DFT results

Within PBE+D3(BJ), InGaS3 (010) (space group Cm) (7.7 Å film) (remark: doubtful: it includes the strain energy of another functional's geometry) is found to have a surface energy of 0.50 J/m².
Within r²SCAN, the (100) surface of costibite CoSbS (space group Pmn21) (5.4 Å film) (remark: doubtful: it includes the strain energy of another functional's geometry) is found to have a surface energy of 1.21 J/m².
Measurements on ZrO2 (monoclinic, P21/c) find a mean surface energy of 1.9 J/m² (surface enthalpy, derived from calorimetric data). The (001) surface of monoclinic ZrO2 (space group P21/c) (5.2 Å film) was studied in LDA (remark: doubtful: it includes the strain energy of another functional's geometry), where its surface energy equals 1.60 J/m².
LiCuCl2 (11-20) (space group P3m1) (7.8 Å film) was studied in PBEsol+D3(BJ) (remark: doubtful: it includes the strain energy of another functional's geometry), where its surface energy equals 0.40 J/m².
α-lanthanum sulfide (010) (8.2 Å film) was studied in LDA, where its surface energy equals 1.06 J/m².
anti-CdI2-type tantalum hemicarbide (10-10) (8.0 Å film) was studied in GGA-PBEsol, where its surface energy equals 3.92 J/m².
InAl2Sb3 (100) (space group Imm2) (8.9 Å film) was studied in PBEsol+D3(BJ) (remark: doubtful: it includes the strain energy of another functional's geometry), where its surface energy equals 0.80 J/m².
Within GGA-PBE, the (001) surface of WMo2 (space group Fmmm) (6.7 Å film) (remark: doubtful: it includes the strain energy of another functional's geometry) is found to have a surface energy of 2.90 J/m².
Within GGA-PBE, iridium (001) (15.3 Å film) (remark: doubtful: it includes the strain energy of another functional's geometry) is found to have a surface energy of 2.91 J/m².
The (100) surface of BaCdPF (space group P4/nmm) (8.7 Å film) was studied in MACE-MPA-0 (machine-learned potential), where its surface energy equals 0.60 J/m².
Within PET-OMAD-S (machine-learned potential), ordered Mg0.75Zn0.25S (11-20) (space group R-3m) (7.3 Å film) is found to have a surface energy of 0.79 J/m².
Within GGA-PBEsol, the (11-20) surface of Zn5Se2Te3 (space group R3m) (6.3 Å film) is found to have a surface energy of 0.35 J/m².